Calculated properties

According to r2SCAN+U, Ga4Cr2O9 (P-3c1) (at 600 K) has a cubic-to-harmonic force ratio in percent at classical thermal displacements of 19, a percentage of the inverse lifetime of heat-carrying phonons due to four-phonon collisions of 9 and a wave-like tunneling share of κ_L in percent of 13.

At the r2SCAN+U level, Ba2Fe10NiO22Sn2 (P-3m1) (at 600 K) shows a cubic-to-harmonic force ratio in percent at classical thermal displacements of 23, a percentage of the inverse lifetime of heat-carrying phonons due to four-phonon collisions of 13 and a wave-like tunneling share of κ_L in percent of 30.

At the r²SCAN level, magnesium orthotellurate (R-3) (at 300 K) shows a cubic-to-harmonic force ratio in percent at classical thermal displacements of 13, a percentage of the inverse lifetime of heat-carrying phonons due to four-phonon collisions of 5 and a wave-like tunneling share of κ_L in percent of 7.

At the r2SCAN+rVV10 level, Ge2S3Sb (P2_1/m) (at 300 K) shows a cubic-to-harmonic force ratio in percent at classical thermal displacements of 20, a percentage of the inverse lifetime of heat-carrying phonons due to four-phonon collisions of 11 and a wave-like tunneling share of κ_L in percent of 5.

At the r²SCAN level, ytterbium(III) fluoride (Pnma) (at 300 K) shows a cubic-to-harmonic force ratio in percent at classical thermal displacements of 16, a percentage of the inverse lifetime of heat-carrying phonons due to four-phonon collisions of 5 and a wave-like tunneling share of κ_L in percent of 10.

At the r²SCAN level, ordered BeSe0.5S0.5 (P-4m2) (at 600 K) shows a cubic-to-harmonic force ratio in percent at classical thermal displacements of 22, a percentage of the inverse lifetime of heat-carrying phonons due to four-phonon collisions of 11 and a wave-like tunneling share of κ_L in percent of 0.00.

According to r²SCAN, γ-manganese monoselenide (at 300 K) has a cubic-to-harmonic force ratio in percent at classical thermal displacements of 25, a percentage of the inverse lifetime of heat-carrying phonons due to four-phonon collisions of 29 and a wave-like tunneling share of κ_L in percent of 1.

At the r²SCAN level, pyrite-type GeN2 (Pa-3) (at 600 K) shows a cubic-to-harmonic force ratio in percent at classical thermal displacements of 13, a percentage of the inverse lifetime of heat-carrying phonons due to four-phonon collisions of 4 and a wave-like tunneling share of κ_L in percent of 1.